First-principles data

| Compound | Symmetry | Functional | Heat of formation [eV/atom] |
|---|---|---|---|
| TaNiGa2 | I4/mmm | PBE | 0.03 |
| HfSiCSn | P3m1 | PBEsol | 0.39 |
| Li2MgBi | P4/mmm | PET-OMAD-S (machine-learned potential) | -0.37 |
| Cu2InAlO4 | C2/m | SevenNet-0 (machine-learned potential) | -1.59 |